DFT results

- surface step AlH3(N(CH3)3)* → H* + AlH2(N(CH3)3)* on F-precovered Ru(0001) (11.8 F per nm²), cell cross-section 1.02 nm^2: harmonic transition-state theory on RPBE//rev-vdW-DF2 (remark: an adsorbed state may be short-lived; it may split as it lands; the saddle has no imaginary mode on a rigid slab; the saddle is mainly another motion than the bond's breaking; may be too fast, as any rise to the separated fragments isn't counted) log₁₀ of the forward rate constant kf (s⁻¹) at 200 °C 12.2, log₁₀ of the forward rate constant kf (s⁻¹) at 300 °C 12.2, log₁₀ of the forward rate constant kf (s⁻¹) at 400 °C 12.2
- the reaction Rh(MeCp)(chd)* → Rh(MeCp)* + chd* on Rh(211) precovered with 7.9 O per nm², 1.78 nm² cell, chd: 1,3-cyclohexadiene: harmonic transition-state theory on optB88-vdW//rev-vdW-DF2 (remark: the same calculation in rev-vdW-DF2 missed its lab check on clean surfaces' barriers; the layer rearranges into a higher form than its reference, and a lower one may exist; an adsorbate's ring lies on the surface, and has nearly left its metal; the barrier may be too high, as the path starts above the reactants' lowest state; the surface itself rearranges; may be too fast, as any rise to the separated fragments isn't counted) log₁₀ of the forward rate constant kf (s⁻¹) at 200 °C 4.2, log₁₀ of the forward rate constant kf (s⁻¹) at 300 °C 5.6, log₁₀ of the forward rate constant kf (s⁻¹) at 400 °C 6.6
- Ir(CH2CHCH2)(CH2CHCH)* → Ir(CH2CHCH2)* + CH2CHCH* on Ir(100): harmonic transition-state theory on rev-vdW-DF2 (remark: this method missed its lab check on barriers) log₁₀ of the forward rate constant kf (s⁻¹) at 200 °C 8.9, log₁₀ of the forward rate constant kf (s⁻¹) at 300 °C 9.7, log₁₀ of the forward rate constant kf (s⁻¹) at 400 °C 10.2, log10 of the reverse rate constant in s⁻¹ at 300 °C, per site at unit coverages 7.7
- reaction MoH2Cp2* + H* → MoH2(Cp)* + CpH* on Mo(110) precovered with 11.4 H per nm², cell cross-section 1.75 nm^2: harmonic transition-state theory on rev-vdW-DF2 (remark: this method missed its lab check on clean surfaces' barriers; an adsorbate's ring lies on the surface, and has nearly left its metal; an adsorbed state may be short-lived; the barrier may be far too high, as the path may not begin at the reactant's lowest pose; the barrier may be too low, as DFT didn't follow the whole path; DFT didn't follow the whole path; may be too fast, as any rise to the separated fragments isn't counted) log10 of the forward rate constant in s⁻¹ at 200 °C, per site at unit coverages -7.2, log10 of the forward rate constant in s⁻¹ at 300 °C, per site at unit coverages -3.6, log10 of the forward rate constant in s⁻¹ at 400 °C, per site at unit coverages -1.1